First-principles data

* CeLaTe6, sheet: HSE magnetic moment 0.1 μB per atom
* HfNbC2 [P4/mmm]: r²SCAN elastic constant C13 114.7 GPa, elastic constant C33 625.4 GPa, elastic constant C44 193.6 GPa, Poisson's ratio (Hill average) 0.196, longitudinal speed of sound in a polycrystal 7.355 km/s, transverse speed of sound in a polycrystal 4.524 km/s